FeAs4 (space group C2/m), (001) face, film 9.3 angstroms in thickness; PBEsol+DMFT; largest lasting moment of a d shell in the paramagnet 0.225 μB; largest instantaneous moment of a d shell 1.651 μB; mass enhancement of the quasiparticles 1.210
SrAg5In (space group I-4m2), (100) face, film 7.2 angstroms in thickness; DFT-HSE06; density of states within about 0.2 eV of the Fermi level 0.298 states/eV per atom
Y4ZnGa3 (space group Imm2), (010) face, film 4.3 angstroms in thickness; DFT-HSE06; work function 2.98 eV
Mg3Cu2Zn2P4 (space group P-3m1), point defect Al_Zn, 1 in every 8 substituted; PET-OMat-S (machine-learned potential); substitution energy -0.09 eV